Within SevenNet-0 (machine-learned potential), LuNbO4 (P-4m2) is found to have a lowest zone-center optical phonon frequency (negative if imaginary) of -121.7 cm^-1.
Within MEAM (force field), Fe4Mn (I4/mmm) is found to have a lowest zone-center optical phonon frequency (negative if imaginary) of 162.3 cm^-1.
InGaS2 (P63mc) was studied in PBE+D3(BJ), where its lowest zone-center optical phonon frequency (negative if imaginary) equals 21.73 cm^-1.
GaAlNP (P3m1) was studied in DFT-PBEsol, where its lowest zone-center optical phonon frequency (negative if imaginary) equals 114.7 cm^-1.
Within PET-OMat-S (machine-learned potential), Zr5TiN6 (C2/m) is found to have a lowest zone-center optical phonon frequency (negative if imaginary) of 122.5 cm^-1.
Within Tersoff (force field), GeSi3 (R3m) (under biaxial strain of +4.5% in the (0001) plane, other dimensions fixed) is found to have a lowest zone-center optical phonon frequency (negative if imaginary) of 137.4 cm^-1.
Within PBE+D3(BJ), WMoS2Se2 (P-6m2) (pressure: 2 GPa) is found to have a lowest zone-center optical phonon frequency (negative if imaginary) of 39.40 cm^-1.
Cu2TaNbO6 (R-3) was studied in MACE-MPA-0 (machine-learned potential), where its lowest zone-center optical phonon frequency (negative if imaginary) equals -40.78 cm^-1.
Within PET-MAD-S 1.6 (machine-learned potential), In3Ga2AlSb6 (P3m1) is found to have a lowest zone-center optical phonon frequency (negative if imaginary) of 25.76 cm^-1.
Within DFT-PBEsol, a sheet of CdI2 (-1.5% biaxial strain in its plane) is found to have a lowest zone-center optical phonon frequency (negative if imaginary) of 52.14 cm^-1.
NaBiTe2 (Fdd2) was studied in MACE-MPA-0 (machine-learned potential), where its lowest zone-center optical phonon frequency (negative if imaginary) equals 29.84 cm^-1.
ScInN2 (R-3m) ((10-10) in-plane biaxial strain of -2%) was studied in DFT-PBE, where its lowest zone-center optical phonon frequency (negative if imaginary) equals 130.7 cm^-1.
Ba3SrTe4 (Pm-3m) (+2% uniaxial strain parallel to [110]) was studied in DFT-r2SCAN, where its lowest zone-center optical phonon frequency (negative if imaginary) equals 43.06 cm^-1, its average high-frequency dielectric constant equals 5.295 and its orientationally averaged refractive index in the long-wavelength limit equals 2.301.
ZrHfO4 (P-4m2) (-1% biaxial strain in the (001) plane) was studied in DFT-PBE, where its lowest zone-center optical phonon frequency (negative if imaginary) equals 79.86 cm^-1.
Sn5C3Ge2 (R3m) was studied in PET-OMAD-S (machine-learned potential), where its lowest zone-center optical phonon frequency (negative if imaginary) equals 21.51 cm^-1.
Within GFN1-xTB (tight binding), Ga5P4As (I-4m2) is found to have a lowest zone-center optical phonon frequency (negative if imaginary) of 60.49 cm^-1.